Q: What does scalar-relativistic MP2 give for a two-atom system of uncharged Sr and Ba in free space (lowest state found, E(AB) − E(A) − E(B)) (remark: not checked against measurements)?
A: The energy relative to the separated atoms at R = 1.4 Å is 70.87 eV, the energy relative to the separated atoms at R = 1.5 Å is 50.90 eV, the energy relative to the separated atoms at R = 1.6 Å is 37.26 eV, the energy relative to the separated atoms at R = 1.8 Å is 20.14 eV, the energy relative to the separated atoms at R = 2 Å is 11.14 eV and the energy relative to the separated atoms at R = 2.2 Å is 6.574 eV.

Q: What does scalar-relativistic CCSD(T) give for a two-atom system of uncharged Zn and Tc in free space (lowest state found, E(AB) − E(A) − E(B)) (remark: not checked against measurements)?
A: The energy relative to the separated atoms at R = 2.2 Å is 0.671 eV and the energy relative to the separated atoms at R = 2.4 Å is 0.176 eV.

Q: What does scalar-relativistic r²SCAN give for a two-atom system of uncharged Si and In in free space (lowest state found, E(AB) − E(A) − E(B)) (remark: not checked against measurements)?
A: The energy relative to the separated atoms at R = 1.2 Å is 45.62 eV, the energy relative to the separated atoms at R = 1.3 Å is 30.28 eV, the energy relative to the separated atoms at R = 1.4 Å is 20.12 eV, the energy relative to the separated atoms at R = 1.5 Å is 13.17 eV, the energy relative to the separated atoms at R = 1.6 Å is 8.339 eV and the energy relative to the separated atoms at R = 1.8 Å is 2.620 eV.

Task: estimate the scalar-relativistic ωB97M-V result for a two-atom system of uncharged Pd and Hf in free space (lowest state found, E(AB) − E(A) − E(B)) (remark: not checked against measurements; lacks spin-orbit coupling, which matters here).
Answer: energy relative to the separated atoms at R = 1.1 Å 137.7 eV, energy relative to the separated atoms at R = 1.2 Å 84.77 eV, energy relative to the separated atoms at R = 1.3 Å 51.94 eV, energy relative to the separated atoms at R = 1.4 Å 31.40 eV, energy relative to the separated atoms at R = 1.5 Å 18.36 eV and energy relative to the separated atoms at R = 1.6 Å 10.17 eV

Q: What does scalar-relativistic ωB97M-V give for an isolated pair of neutral O and In atoms (lowest electronic state found, relative to the separate atoms) (remark: not checked against measurements)?
A: The energy relative to the separated atoms at R = 1.1 Å is 36.41 eV, the energy relative to the separated atoms at R = 1.2 Å is 20.77 eV, the energy relative to the separated atoms at R = 1.3 Å is 10.71 eV, the energy relative to the separated atoms at R = 1.4 Å is 4.408 eV, the energy relative to the separated atoms at R = 1.5 Å is 0.600 eV and the energy relative to the separated atoms at R = 1.6 Å is -1.589 eV.

Task: estimate the scalar-relativistic r²SCAN result for an isolated pair of neutral As and Bi atoms (lowest electronic state found, relative to the separate atoms) (remark: not checked against measurements; lacks spin-orbit coupling, which matters here).
Answer: energy relative to the separated atoms at R = 1.8 Å 4.465 eV, energy relative to the separated atoms at R = 2 Å -0.587 eV and energy relative to the separated atoms at R = 2.2 Å -2.468 eV

Q: What does scalar-relativistic ωB97M-V give for an isolated pair of neutral Kr and Mo atoms (lowest electronic state found, relative to the separate atoms) (remark: not checked against measurements)?
A: The energy relative to the separated atoms at R = 0.3 Å is 9430.3 eV, the energy relative to the separated atoms at R = 0.35 Å is 6290.0 eV, the energy relative to the separated atoms at R = 0.4 Å is 4411.1 eV, the energy relative to the separated atoms at R = 0.45 Å is 3211.8 eV, the energy relative to the separated atoms at R = 0.5 Å is 2297.1 eV and the energy relative to the separated atoms at R = 0.6 Å is 1243.5 eV.

Task: estimate the scalar-relativistic MP2 result for a two-atom system of uncharged Ga and Mo in free space (lowest state found, E(AB) − E(A) − E(B)) (remark: not checked against measurements).
Answer: energy relative to the separated atoms at R = 0.45 Å 2761.9 eV, energy relative to the separated atoms at R = 0.5 Å 2039.6 eV, energy relative to the separated atoms at R = 0.6 Å 1080.0 eV, energy relative to the separated atoms at R = 0.7 Å 598.9 eV, energy relative to the separated atoms at R = 0.8 Å 355.4 eV and energy relative to the separated atoms at R = 0.9 Å 221.6 eV